Computed values

optB88-vdW//rev-vdW-DF2 predicts that the Langmuir–Hinshelwood step RuOF<sub>4</sub>* + Si* → RuOF<sub>3</sub>* + SiF* on the (0001) surface of Ru precovered with 11.8 Si per nm² (periodic surface cell of 1.02 square nanometres) (remark: the same calculation in rev-vdW-DF2 missed its lab check on clean surfaces' barriers; the layer has a lower arrangement that the search missed; the barrier may be too high, as the path starts above the reactants' lowest state; the surface itself rearranges; the layer rearranges into a higher form than its reference, and a lower one may exist; only an estimate, as no saddle converged) has a ΔΔE_TS (covered − clean, each vs. gas phase) of -0.64 eV.
HSE06 predicts that B on C's site next to Mg on C's site in C (Fd-3m) (charge 0, spin 1/2, about Cs symmetry, nucleus: Mg with 11 C at 1.87 to 2.59 Å and 1 B at 1.88 Å, part of the defect, 1.92 Å from the atom with the most spin) (remark: the isotropic part lacks core polarization) has an isotropic part of the ²⁵Mg hyperfine tensor of 17.9 MHz and an anisotropic ²⁵Mg hyperfine coupling constant b (A∥ = a + 2b) of -5.87 MHz.
PBEsol ΔSCF on r²SCAN geometries gives vanadium on the Ge site in argutite (germanium dioxide) (charge +1, atom: O with 1 V at 1.85 Å and 2 Ge at 1.92 to 1.95 Å, 1.9 Å from the defect) (remark: such values missed their lab check; less sure, as charge may have moved towards the hole) a ΔE<sub>B</sub>(O 1s) relative to the perfect crystal of 0.10 eV.
RPBE//rev-vdW-DF2 gives the reaction Rh(CH2CHCH2)(CO)2* → Rh(CH2CHCH2)(CO)* + CO* on Si-terminated MnP-type RhSi(011) (axes b < a < c) precovered with 12.6 Si per nm² (1.58 nm² cell) (remark: the barrier may be too high, as the path starts above the reactants' lowest state; the search may have missed a lower arrangement of the layer) a saddle-point energy with respect to the gaseous reactant of 0.59 eV.
HSE06-D3(BJ)//r²SCAN+rVV10 predicts that the reaction (O)2Sn(NMe2)2* + H2O → (O)2Sn(NMe2)(OH)* + HNMe2 (co-reactant's ligand exchange; following O-H* + Sn(NMe2)4 → O-Sn(NMe2)3* + HNMe2 and then O-H* + O-Sn(NMe2)3* → (O)2Sn(NMe2)2* + HNMe2; the grafted Sn is bonded to two O of the surface) on amorphous SiO<sub>2</sub> with 4.1 × 10¹⁴ OH groups/cm² (computational cell spanning 1.45 nm^2) (remark: one patch of a glass that a learned potential made) has a calculated thin-slab band gap including surface states before the reaction of 4.35 eV, a slab HOMO energy vs. vacuum before reaction of -6.33 eV, a lowest unoccupied orbital energy of the unreacted slab on the vacuum scale of -1.99 eV, a calculated transition-state bandgap of the thin slab with surface states included of 3.95 eV, a calculated HOMO–LUMO gap of the thin slab after reaction (including surface states, any gaseous by-product removed) of 4.20 eV and a post-reaction HOMO level of the slab relative to E<sub>vac</sub> (any gaseous by-product removed) of -6.48 eV.
r²SCAN+rVV10 gives the polar Pca2₁ phase of HfO<sub>2</sub> with 6.25 cat.% Y and compensating vacancies on 1.56% of O sites (biaxially strained (+1%) (111) film, single Hf<sub>30</sub>Y<sub>2</sub>O<sub>63</sub> SQS, coherent polarization reversal by exchange of the polar and nonpolar spacer layers) an average relative displacement of anions and cations on polarization reversal of 0.511 Å and an effective charge of an anion over its travel of -1.94 e.
RPBE + harmonic transition-state theory on rescaled r²SCAN geometries and vibrations predicts that B hopping between interstitial positions in cubic ScAl (Pm-3m, #221) (remark: not checked against measurements; the whole cell distorts at a saddle, so it may depend much on the cell's size) has a log₁₀[D(100 °C)/(m² s⁻¹)] of -15.8, a log₁₀[D(400 °C)/(m² s⁻¹)] of -11.6, a log₁₀[D(800 °C)/(m² s⁻¹)] of -9.6, an Arrhenius activation energy E<sub>a</sub> of diffusion at 400 °C of 0.70 eV and a log10 D<sub>0</sub> (D<sub>0</sub> in m²/s, T = 400 °C) of -6.4.
RPBE predicts that a Sb adatom on Zr(0001) (remark: not checked against measurements; the program warned about an electronic state; the slab's magnetism may be an artefact) has an adatom adsorption energy E<sub>ads</sub> (gas-phase atom as zero, negative if bound) of -3.930 eV.
LAK with a full core hole on r²SCAN geometries predicts that an O atom (neighbours Ga at 1.89 Å (which has 4 O), Ga at 1.93 Å (4 O), In at 2.17 Å (5 O), In at 2.56 Å (5 O); 1.69 Å from the defect) at an O vacancy (charge +2; the missing O was bonded to 3 In and 1 Ga; nearest metals In at 2.1 Å, Ga at 2.1 Å, In at 2.4 Å, In at 2.7 Å and Ga at 3.1 Å) in amorphous indium-gallium oxide (2:1 In:Ga) (broadening = 1 eV, energy calibrated to expt. ZnO peak) (remark: not checked against measurements; a learned potential made the glass) has a σ<sub>peak</sub> (O K-edge absorption, 1st of 3 peaks) of 1.51 Mb, an O K-edge XANES peak height (absolute cross section, 2nd of 3 peaks) of 0.86 Mb and a σ<sub>peak</sub> (O K-edge XAS, peak 3 of 3) of 0.50 Mb.
ωB97M-V//ωB97X-D3(BJ) predicts that gaseous SbCl3(NHMe2) (name: trichloro(dimethylamine)antimony) has a Sb 5p contribution to the orbital occupied by the extra electron at the optimized anion geometry of 75 %, a Cl 3p contribution to the orbital occupied by the extra electron at the optimized anion geometry of 21 % and a √⟨r²⟩ of the excess-electron orbital at the anion's equilibrium structure of 2.0 Å.
r²SCAN predicts that a Ga atom (bonded to 4 O at 1.82 to 1.89 Å) (the lower in coupling of 2 such) in amorphous gallium-zinc oxide (1:1 Ga:Zn) (pristine, quenched model 7) (remark: such values missed their lab check; a learned potential made the glass) has a ⁷¹Ga quadrupolar coupling constant C_Q of -19.1 MHz and an electric field gradient asymmetry parameter of 0.07.
r²SCAN+rVV10 gives a cluster of 4 Ag atoms on a single layer of 1T-SnS<sub>2</sub> (most stable cluster geometry obtained, surface reaction not included) (remark: this method missed its lab check) an island binding energy per atom with respect to well-separated adatoms (> 0 if bound) of 0.29 eV, a dissociation energy for loss of one atom as an isolated adatom of 0.55 eV, an energy per atom relative to the bulk metal of 1.12 eV, a per-atom atomisation energy of the adsorbed cluster into gas-phase atoms, leaving the clean slab of 2.05 eV and a fragmentation energy, N → 2 + 2 atoms, both fragments adsorbed of 1.72 eV.
rev-vdW-DF2//r²SCAN+rVV10 gives Ta(NMe2)5 adsorbed on fluorinated rutile TiO2(110), with 5.2 terminal F and 5.2 bridging F per nm² (coverage 0.87 per nm², intact) (remark: not checked against measurements; its spin isn't that in which it was relaxed; the gap nearly closes, so it's sensitive to the cell and method; depends on the slab's thickness; the surface is metastable, as it has a lower form; at best metastable, as a reacted form is lower in r2SCAN+rVV10) an adsorption energy E<sub>ads</sub> (negative = exothermic) of -1.48 eV.
HSE06 on r²SCAN geometries gives N substituting for As at the Ga core of a 30° Shockley partial in cubic GaAs (gallium arsenide) (F-43m, #216) (Burgers vector 1/6⟨112⟩, line along ⟨110⟩, glide plane (111), core structure: glide set, with its core atoms paired along the line, one defect per 16.0 Å of line) (remark: not checked against measurements) a thermodynamically stable defect charge state at the core, midgap Fermi level of 0.00 e and a thermodynamically stable defect charge state in bulk, midgap Fermi level of 0.00 e.
DLPNO-CCSD(T)/CBS//B3LYP-D4 plus ωB97M-V/SMD solvation gives the aqueous cleavage of the Si-Si bond of Si(SiH3)(OH)2-SiH3 (a cluster model of silicon) by F⁻ (1 further explicit water, etchant at 1 mol/L, associative path) (remark: this method missed its lab check; with so few waters the barrier may be far off) a Gibbs energy of activation at 25 °C taken as the largest increase from the reactants or any preceding minimum of 21.6 kJ mol⁻¹ and a log10 of the per-bond transition state theory rate in s⁻¹ at 25 °C in 1 M etchant of 9.0.
HSE06 predicts that the Ti–La complex (Ti<sub>Hf</sub>–La<sub>Hf</sub>) in tetragonal HfSiO<sub>4</sub> (hafnium silicate) (I4<sub>1</sub>/amd, #141) (charge +1, spin 1, about C1 symmetry, nucleus: O with 1 Si at 1.65 Å and 1 Hf at 2.08 Å, 7.05 Å from the atom with the most spin) has an oxygen-17 hyperfine interaction tensor eigenvalue closest to zero of 15.2 MHz, a ¹⁷O principal hyperfine coupling constant (middle by magnitude) of 15.7 MHz, a principal component of A(¹⁷O) with the largest absolute value of -118 MHz and a core-polarization contribution to the ¹⁷O isotropic hyperfine coupling constant of 37.4 MHz.
PBEsol gives the band of the rock of GeH3 bonded to Sn (2 modes per cell) at the reacting site after the step Ge2H6(g) → GeH3* + GeH3* (at the two atoms of one dimer (bare Si and bare Sn)) on Si (001) (2×1 phase, H-capped elsewhere) (slab model with a cell area of 2.4 nm²) (remark: not checked against measurements; the product may have lower forms; rough, from few k-points) an integrated IR absorption intensity per cell, summed over both in-plane polarisations of 23 km/mol.
RPBE//rev-vdW-DF2 predicts that the reaction SiHCl3* → SiCl3* + H* on Si-terminated tetragonal MoSi2(112) precovered with 3.6 (Cp) per nm² (1.65 nm² cell) (remark: the barrier may be too high, as the path starts above the reactants' lowest state; the layer rearranges into a higher form than its reference, and a lower one may exist; the search may have missed a lower arrangement of the layer; the barrier may be too low, as DFT didn't follow the whole path) has a saddle-point energy with respect to the gaseous reactant of 2.66 eV.
HSE06 predicts that the Si–Ga complex (Si<sub>C</sub>–Ga<sub>Si</sub>) in 4H-silicon carbide (P6<sub>3</sub>mc, #186) (lowest formation energy configuration for each q) (remark: not checked against measurements) has an Ω<sub>rel</sub> at q = 0 of 18.0 Å^3, a biaxial strain coefficient of the formation energy, (001) plane, tensile strain positive, charge state q = 0 of -428 meV/%, a strain sensitivity of the defect formation energy under [100] uniaxial tensile stress, signed minimum over orientations (q = 0) of -230 meV/% and a dE_f/dε for uniaxial stress ∥ [100] (ε > 0 in tension, q = 0, max. over orientations) of -139 meV/%.
DD-r²SCAN gives a vacant S site in 2H-molybdenum disulfide (total magnetization (μB): 0 for q = 0, 1 for q = -1) (remark: may be a broken-symmetry spin state; such values missed their lab check) a Franck–Condon energy E<sub>FC</sub> in final charge state 0, from the ground-state geometry of initial charge state -1 of 0.08 eV, a S (q = 0, from the q = -1 geometry) of 3.9, an effective vibrational energy ħΩ of the charge 0 state along the 0/-1 configuration coordinate of 21 meV, a Franck–Condon energy E<sub>FC</sub> in final charge state -1, from the ground-state geometry of initial charge state 0 of 0.09 eV, a S (q = -1, from the q = 0 geometry) of 4.0 and an effective vibrational energy ħΩ of the charge -1 state along the 0/-1 configuration coordinate of 21 meV.
PBEsol on r²SCAN geometries gives Pd diffusion via vacancies in trigonal Ta<sub>2</sub>C (tantalum hemicarbide) (P-3m1, #164) (Ta-substitutional, in a pair with V_Ta, rich limits at Δμ<sub>i</sub> = 0 or zero vacancy formation energy, whichever is reached first, without other compounds) (remark: the same calculation in r2SCAN missed its lab check; diffusion in real samples may be far faster) an activation energy for diffusion including vacancy formation in the tantalum-rich limit of 7.87 eV and an activation energy for diffusion including vacancy formation in the carbon-rich limit of 6.87 eV.
HSE06 ΔSCF predicts that a Ga atom (bonded to 4 O at 1.78 to 2.08 Å; 4.5 Å from the defect's centre; 1.2 Å into the β-Ga2O3 from the interface) at interstitial H (charge +1; 0.3 Å into the β-Ga2O3 from the interface) in a stack of β-phase Ga<sub>2</sub>O<sub>3</sub>(-201) with an amorphous SiO<sub>2</sub> overlayer (remark: atoms' shifts narrowly missed their lab check; one small model of the interface; a lower structure may be missing) has a Ga 2p core-level shift relative to the same atom in the defect-free structure of 0.45 eV.
rev-vdW-DF2 gives adsorbed CHOH on Mo(110) with preadsorbed CO at 7.1 per nm² (periodic surface cell of 1.12 square nanometres) (remark: this method missed its lab check on clean surfaces) a formation energy referenced to gas-phase CH<sub>4</sub>, H<sub>2</sub>O and H<sub>2</sub> of 1.14 eV.
HSE06 + one-dimensional multiphonon theory gives Bi on the In site in zincblende indium phosphide (total magnetization (μB): 1 for q = +1, 0 for q = 0) (remark: other routes probably dominate; such values missed their lab check badly, and real capture can be far faster) a σ<sub>n</sub>(T = 300 K) for direct multiphonon capture of an electron at a defect of charge +1 of 6e-17 cm², a σ<sub>n</sub>(T = 150 K) for direct multiphonon capture of an electron at a defect of charge +1 of 5.3e-18 cm², a σ<sub>n</sub>(T = 450 K) for direct multiphonon capture of an electron at a defect of charge +1 of 3e-16 cm², a direct multiphonon rate coefficient for electron capture at T = 300 K into the defect with initial charge q = +1 of 2.5e-09 cm³/s and an activation energy of the electron capture cross-section near 300 K, charge state +1 of 0.11 eV.
r²SCAN gives interstitial B at the coincidence interface of Si-terminated CoSi2(111) with β-Si3N4(0001) (most stable site, solute coverage 1 atom per 0.49 nm², 4:1 coincidence cell, 0° rotation, Si<sub>3</sub>N<sub>4</sub> strained -1.2% and -1.2%) (remark: an idealized interface, with no sites tried inside the Si3N4) a shortest B-Si distance from the solute of 2.17 Å, a Bader partial charge of the B impurity atom of -1.36 e and an atomic volume of the B solute (Voronoi) of 12.0 Å^3.
harmonic transition-state theory on r²SCAN+rVV10//rev-vdW-DF2 gives CF<sub>3</sub>C(O)CC(CF<sub>3</sub>)O* → CF<sub>2</sub>C(O)CC(CF<sub>3</sub>)O* + F* on Al/Cu-terminated θ-CuAl<sub>2</sub>(101) (remark: the same calculation in rev-vdW-DF2 missed its lab check on barriers) a log10 k<sub>f</sub>(200 °C) in s⁻¹ of 10.2, a log10 k<sub>f</sub>(300 °C) in s⁻¹ of 10.6, a log10 k<sub>f</sub>(400 °C) in s⁻¹ of 10.9 and a log10 k<sub>b</sub> (s⁻¹ per site, unit coverages) at 300 °C of -2.3.
r²SCAN on r²SCAN+rVV10 geometries predicts that intact adsorbed ZnEt2 on (0001)-oriented AlN with three-quarters of a monolayer of fluorine atoms, referenced to the topmost aluminum layer (1.00 nm⁻² coverage) (remark: the slab has an unscreened polarization field; at best metastable, as a reacted form is lower; a bond of the surface opens) has a ΔVL on adsorption with respect to the adsorbate-free substrate of -0.41 eV.
HSE06 ΔSCF on r²SCAN+rVV10 geometries predicts that an F atom (bonded to Mo; accepting an H bond from O) of intact adsorbed MoF6 on hydroxylated m-HfO<sub>2</sub>(-111) with 2.3 terminal OH, 2.3 bridging OH and 2.3 H<sub>2</sub>O per nm² (0.76 nm⁻² coverage) (remark: not checked against measurements; a bond of the surface opens; less sure, as electrons probably drifted into a level that the hole pulls down) has a F 1s XPS chemical shift referenced to the F atom bonded to Mo in the free MoF<sub>6</sub> molecule of -2.96 eV.
r²SCAN predicts that an O atom (neighbours Zn at 2.04 Å (which has 3 O), In at 2.10 Å (6 O), In at 2.15 Å (5 O); 2.36 Å from the defect) at an O vacancy with one H 2.2 Å away (charge -1; as H on metal; the missing O was bonded to 2 In and 1 Zn; the metals nearest to the vacant site are Zn at 1.7 Å, In at 1.7 Å, In at 1.9 Å, Zn at 3.1 Å and Zn at 3.5 Å) in amorphous In-Zn oxide (In:Zn = 1:1) (remark: such values missed their lab check; a learned potential made the glass; it may ionize in a larger cell; metals trap two of the electrons, and in HSE06 such forms are almost never as stable as charge +1) has a ¹⁷O C_Q of 4.86 MHz and an electric field gradient asymmetry parameter of 0.36.
r²SCAN+rVV10 predicts that the reaction SiH3* → SiH2* + H* (further dissociation; following SiH3(NiPr2) → SiH3* + NiPr2*; the grafted Si is bonded to one N of the surface) on bare β-Si3N4(0001) (computational cell spanning 1.50 nm^2) has a saddle-point distance R(Si···N) of the bond formed in the reaction of 2.46 Å and a TS bond length of the scissile Si-H bond of 1.81 Å.
r²SCAN+rVV10 predicts that wurtzite-structure ZnO with 41.7% of its cation sites occupied by Ca (zero pressure, single Zn<sub>28</sub>Ca<sub>20</sub>O<sub>48</sub> SQS realization, uniform (no nucleation or domain walls) switching through the layered hexagonal structure) has an average relative displacement of anions and cations on polarization reversal of 0.861 Å and an effective charge of an anion over its travel of -2.08 e.
r²SCAN+rVV10 gives vacancy-compensated Hf-doped Zn<sub>0.67</sub>Mg<sub>0.33</sub>O in the layered hexagonal phase, kept flat, with 4.17% Hf and 4.17% vacancies per cation site (fully relaxed Zn<sub>28</sub>Mg<sub>16</sub>Hf<sub>2</sub>O<sub>48</sub> supercell, one special quasi-random structure) (remark: the same calculation in HSE06 missed its lab check) a calculated band-gap energy (counting any defect levels) of 2.0 eV.